1. C15 GdAl2: DFT (r2SCAN) cohesive energy per atom 4.31 eV per atom
2. Sr2SnS3F2 (No. 62): r²SCAN+rVV10 cohesive energy per atom 4.76 eV per atom
3. full-Heusler Ni2HfSn (Fm-3m): DFT (r2SCAN) cohesive energy per atom 5.21 eV per atom
4. body-centered cubic V: DFT (r2SCAN) cohesive energy per atom 4.65 eV per atom; vs lab value: cohesive energy 514.2 kJ/mol (enthalpy of atomization)
5. lacunar spinel AlV4S8 (No. 216): DFT (r2SCAN) cohesive energy per atom 4.74 eV per atom
6. Re2O7 (P212121): DFT (r2SCAN) cohesive energy per atom 5.46 eV per atom; vs lab value: cohesive energy 5.2299 eV per atom (rhombic, 0 K)
7. α-Li2O: DFT (r2SCAN) cohesive energy per atom 3.97 eV per atom; vs lab value: cohesive energy 1168 kJ/mol, or 4.035 eV per atom (atomization energy of the solid, per formula unit)
8. LiFePO4 (Pnma): DFT (r2SCAN) cohesive energy per atom 5.21 eV per atom